{"formula": "CeFeIrP2", "sg": "I-4m2", "xc": "DFT (r2SCAN)", "remark": "doubtful: it includes the strain energy of another functional's geometry", "formation energy [eV per atom]": -0.91}